First-principles data

| compound | space group | case | method | remark | result |
|---|---|---|---|---|---|
| rhombohedral BaTiO3 | - | +1.6% biaxial strain in the (11-20) plane, other dimensions held | BEEF-vdW | - | energy difference ΔE with respect to the unstrained lattice 4.019 meV atom⁻¹; average in-plane stress (σ_xx + σ_yy)/2 (tensile > 0) 3.166 GPa |
| monoclinic K2SnCl2I4 | C2/m | - | HSE06 | without LO-TO splitting | ω_max(Γ) 273 cm-1 |